Computed values

We ran AMSET (r2SCAN's bands fitted to HSE06's, with spin-orbit coupling) on ZnNiO3 (R-3) (temperature: 600, bands: hse06, carriers: electrons, doping: 21) and found that its AMSET-calculated thermoelectric power at 600 K with 10²¹ conduction electrons/cm³ is -207 μV/K, its peak n-type thermoelectric power factor S²σ at 600 K from AMSET is 38.1 μW/(cm K²), its n-type PF_max at 600 K (AMSET, best axis) is 39.5 μW/(cm K²), its ratio of the maximum n-type power factor along the best axis to the worst-axis power factor at the same carrier concentration (AMSET, 600 K) is 1.1 and its maximum figure of merit zT under electron doping at 600 K using an assumed lattice thermal conductivity is 1.39.